Computed values

Lu2NiMnO6 (P21/c) by r²SCAN+U → effective density of states at the valence band edge at 300 K 1.5e+20 per cm³, energy separation to the next valence band of the same spin 0.00 eV, energy separation between the spin-up and spin-down valence-band maxima 0.37 eV
KTeF₅ (No. 57) by DFT-r2SCAN → elastic constant C44 15.5 GPa, elastic constant C55 13.8 GPa, elastic constant C66 6.5 GPa